Calculated properties

With r2SCAN+rVV10, we obtain for Bi₃As in #25 a ρλ along the worst axis of 305 ×10⁻¹⁶ Ω m².
With r2SCAN, we obtain for CuZr5S10 in P1 a ρλ along the worst axis of 142 ×10⁻¹⁶ Ω m².
Calculations on Bi₂La₆TeSe₃ in #12 with r2SCAN+rVV10 yield a ρλ along the worst axis of 31.9 ×10⁻¹⁶ Ω m².
Calculations on Ag₄PtPd₅ in #123 with r2SCAN yield a ρλ along the worst axis of 17.3 ×10⁻¹⁶ Ω m² and a spin polarization P of the electric current of 24 %.